Calculated properties

SevenNet-0 (machine-learned potential) predicts that AlTaS4 (space group #109) has a V/N of 20.1 Å³/atom.

GGA-PBEsol gives LaPb3 (space group #221) a Drude plasma energy ħω_p averaged over directions of 6.601 eV and a ρ_0λ averaged over transport directions of 10.39 10⁻¹⁶ Ω m².